DFT results

With DFT-PBEsol, we obtain for a neutral Ta vacancy (3-fold site) in Ta2Nb2C3 [R3m] (28-atom cell) an average DOS within approximately ±0.4 eV of the Fermi level of 0.463 states/eV per atom.
Calculations on TaNbRu5Co [Immm] with PBE+rVV10L yield an average DOS within approximately ±0.4 eV of the Fermi level of 1.126 states/eV per atom.
With DFT-PBE, we obtain for a neutral In-on-Au antisite (next to 3 Ag, 6 Au and 2 In) in Au3AgIn [P3m1, no. 156] (30-atom simulation cell) (remark: doubtful) an average DOS within approximately ±0.4 eV of the Fermi level of 0.368 states/eV per atom.
With DFT-PBE, we obtain for Ag3Sb [Pmmn] an average DOS within approximately ±0.4 eV of the Fermi level of 0.237 states/eV per atom.
Calculations on a Pt-for-Ag substitution in Zr2AgCuSi4 [P-4m2, no. 115] (1 in every 4 substituted) with revPBE yield an average DOS within approximately ±0.4 eV of the Fermi level of 0.390 states/eV per atom.
With DFT (LDA), we obtain for a Mg-for-Si substitution (site 1 of 6) in SiSn [P3m1, no. 156] (dopant: Mg, 5.56%) (remark: doubtful: the cell isn't fully relaxed) an average DOS within approximately ±0.4 eV of the Fermi level of 0.207 states/eV per atom.
With DFT-PBE, we obtain for a Ni-for-Pd substitution (13-fold site) in IrCoPd2As2 [Pmn21, no. 31] (dopant: Ni, 25%) an average DOS within approximately ±0.4 eV of the Fermi level of 0.477 states/eV per atom.
With DFT (LDA), we obtain for a N-for-O substitution (6-fold site) in Sr2SnRuO6 [I4/m, no. 87] (dopant: N, 16.7%) an average DOS within approximately ±0.4 eV of the Fermi level of 0.461 states/eV per atom, a spin polarization near EF of 15.70 %, a total magnetization of the cell of 0.941 μB and a highest spin moment of any atom of 0.342 μB.
Calculations on a Br-for-Te substitution in Hf2SSe2Te [P3m1, no. 156] (dopant: Br, 25%) with PBE+D3(BJ) (remark: doubtful) yield an average DOS within approximately ±0.4 eV of the Fermi level of 0.216 states/eV per atom.
Calculations on NbWS2Te2 [P-6m2, no. 187] with LAK yield an average DOS within approximately ±0.4 eV of the Fermi level of 0.507 states/eV per atom.
Calculations on D023 zirconium trialuminide [I4/mmm, no. 139] with DFT-PBEsol yield an average DOS within approximately ±0.4 eV of the Fermi level of 0.270 states/eV per atom.
Calculations on Ag3In [P-6m2, no. 187] with LAK (remark: doubtful) yield an average DOS within approximately ±0.4 eV of the Fermi level of 0.314 states/eV per atom.
With AM05, we obtain for alpha-titanium an average DOS within approximately ±0.4 eV of the Fermi level of 1.271 states/eV per atom.
Calculations on LaRhAs [I41md, no. 109] with DFT-r2SCAN yield an average DOS within approximately ±0.4 eV of the Fermi level of 0.545 states/eV per atom.
With DFT-PBEsol, we obtain for a B-for-C substitution (site 4 of 4) in MoSi3C4 [P3m1, no. 156] (1 in every 16 substituted) an average DOS within approximately ±0.4 eV of the Fermi level of 0.236 states/eV per atom.
Calculations on a Mo-for-Nb substitution (site 1 of 5) in TaNb5N6 [Cm, no. 8] (1 in every 15 substituted) with DFT-r2SCAN yield an average DOS within approximately ±0.4 eV of the Fermi level of 0.152 states/eV per atom.